First-principles data

GGA-PBE predicts that ordered Zn0.75Hg0.25S (space group P-43m) has an energy of mixing ΔE_mix (reference states: ZnS and HgS, both in space group F-43m) of 18.93 meV per atom.